First-principles data

Compound, Case, Theory, Remark, "Minimum removal energy over the sites sampled, any ligands coming from the surface [eV]"
"Ru(101̄0) surface carrying 17.4 adsorbed bromine atoms per nm², with no termination before adsorption", "removal of one surface atom as RuBr3(g), A = 0.92 nm² per surface cell", r²SCAN+rVV10, "not checked against measurements; a lower structure may exist; a rebuilt layer, which a real surface needn't reach; an upper bound; its electronic state is in doubt", 2.61